Calculated properties

According to HSE06 hybrid DFT, C on Si's site next to a vacancy of O in α-quartz SiO2 (space group P3221) (net spin 0 μB at charge -2 and 1 μB at charge -3, in a metastable form at charge -2) (remark: it has rearranged away from the named sites; an unsure charge correction) has a ΔQ (-2/-3) of 13.50 amu^½ Å and a maximum atomic displacement between charge states -2 and -3 of 1.67 angstrom.

According to r2SCAN+rVV10//rev-vdW-DF2, CH₃CH₂I(ads) → CH₂CH₂I(ads) + H(ads) on Mo(110) at a Cl precoverage of 8.9 nm⁻² (in-plane cell area 1.12 nm²) (remark: the same calculation in rev-vdW-DF2 missed its lab check on clean surfaces' barriers; the barrier may be too high, as the path starts above the reactants' lowest state; the layer rearranges into a higher form than its reference, and a lower one may exist) has an activation energy from the adsorbed reactant of 1.65 eV and a transition-state energy referenced to the vapor-phase reactant of 1.28 eV.